Compound  Space group  Theory  Average distance from the Si site to its 3 nearest neighbors [angstrom]
LaYSc2Au4Si4  C2/m  r²SCAN  2.465